Calculated properties

With PBEsol, we obtain for Co4Mn3Fe in Im-3m (remark: without LO-TO splitting) a maximum zone-center phonon frequency (no LO-TO splitting) of 322 cm-1. With SevenNet-l3i5 (machine-learned potential), we obtain for Au₂GaGe₂ in Cmc2₁, orthorhombic (remark: without LO-TO splitting) a maximum zone-center phonon frequency (no LO-TO splitting) of 178 cm-1. Calculations on CrBiTe₂ in R3̄m, rhombohedral (at 3 GPa) with r2SCAN yield a density of states within about 0.4 eV of the Fermi energy of 0.294 states/eV per atom and a largest single-site spin moment (m_max) of 3.099 Bohr magnetons. With PBEsol, we obtain for CsRb3P2I10 in Pmm2 a cell volume per atom of 43.4 Å3/atom. With r2SCAN, we obtain for Ta₂NbRe₄ in C2/m, monoclinic a Debye temperature derived from elastic moduli of 379.4 K. Calculations on RbKMnF₆ in F4̄3m, cubic (spins parallel) with WC yield a calculated band gap of 2.58 eV. Calculations on ordered Cd₀.₂₅Hg₀.₇₅S in P4̄3m, cubic (+3% biaxial strain in the (110) plane) with HSE06 yield a calculated min. direct gap of 0.608 eV. With PBEsol, we obtain for LiMgPdPb in F4̄3m, cubic a cell volume per atom of 17.7 Å3/atom. Calculations on Al₄Bi₃Sb in I4mm, tetragonal with PBEsol yield a bulk modulus B of 28 GPa. With PBEsol, we obtain for Ni₂Au in P3̄m1, trigonal (on the lattice of Rh2Au) a bulk modulus B of 85 GPa. With r2SCAN+D3(BJ), we obtain for Mg2InO4 in I4/mmm a calculated band gap of 0.00 eV. With rVV10, we obtain for C₆H₁₁NO₂ in Pna2₁, orthorhombic a me* of 1.91 m0. With r2SCAN, we obtain for ordered CdSe₀.₂Te₀.₈ in I4̄m2, tetragonal a bulk modulus B of 42 GPa. Calculations on β-Li3N in P63/mmc (+1.5% shear strain between [11-20] and [1-100]) with LDA yield a me* of 0.32 m0. Calculations on Zn₄SeTe₂S in Cm, monoclinic (-0.8% uniaxial strain along [001]) with GLLB-SC yield a me* of 0.13 m0. Calculations on AlB2-type PuB2 in P6/mmm (+3% uniaxial strain along [0001], other dimensions held) with r2SCAN (remark: not the ground state) yield a calculated band gap of 0.00 eV. With r2SCAN, we obtain for AgZn2GaO4 in Ama2 (remark: doubtful: the gap is so narrow that the bands may be inverted) a me* of 0.12 m0. With r2SCAN+SOC, we obtain for ordered Sn₀.₂₅Si₀.₇₅ in P4̄m2, tetragonal (remark: doubtful: it includes the strain energy of another functional's geometry) a heat of formation of 0.14 eV per atom. Calculations on Fe₂CoMn₃ in P2/m, monoclinic with optB88-vdW+SOC (remark: not the ground state; doubtful) yield a density of states within about 0.2 eV of the Fermi energy of 1.503 states/eV per atom. With PET-OMat-S (machine-learned potential), we obtain for Ag₄Hf₂Se₅S in Pm, monoclinic a cell volume per atom of 26.4 Å3/atom. Calculations on AgAlFBr₃ in P1, triclinic with MS2 yield a calculated band gap of 3.26 eV. Calculations on ordered InTe₀.₅Se₀.₅ in Fmmm, orthorhombic (-1.5% biaxial strain in the (010) plane) with HSE06 yield a cell volume per atom of 30.5 Å3/atom. With PET-OMat-S (machine-learned potential), we obtain for InSbS2 in C2/m (remark: without LO-TO splitting) a maximum zone-center phonon frequency (no LO-TO splitting) of 318 cm-1. With EV93, we obtain for NbMo₃Co₃ in P6̄m2, hexagonal (-2.25% uniaxial strain along [11-20], other dimensions held) a density of states within about 0.2 eV of the Fermi energy of 0.966 states/eV per atom.